(101) surface of α-cristobalite SiO2 with a single-silanol density of 4.9 nm⁻², surface O atom (bonded to Si, and to Mn of the adsorbate; 0.2 Å below the adsorbate-free surface's top heavy atom) beside the adsorbed product of the step O-H* + Mn(MeCp)(CO)3 → O-Mn(CO)3* + MeCpH, surface coverage 0.61 nm⁻²
functional: r²SCAN+rVV10
remark: the product may have lower forms
length of the O–Si bond: 1.59 Å
O–Mn bond length to the adsorbate: 1.82 Å